Simulation summary

Task: estimate the DFT-r2SCAN result for the (100) surface of MgHg2Se3 (space group Imm2) (6.5 Å film).
Answer: surface energy γ 0.32 J m-2

Task: estimate the PET-OMat-S (machine-learned potential) result for a (100)-oriented Mg$_{4}$Bi$_{2}$N surface (space group I4/mmm, no. 139) (8.7 Å film).
Answer: surface energy γ 0.55 J m-2

Q: What does MACE-MPA-0 (machine-learned potential) give for a (001)-oriented ReSeTe surface (space group F$\bar{4}$3m, no. 216) (5.1 Å film)?
A: The surface energy γ is 0.43 J m-2.

Q: What does SevenNet-l3i5 (machine-learned potential) give for the (001) surface of Tl2CO3 (space group C2/m) (12.8 Å film)?
A: The surface energy γ is 0.07 J m-2.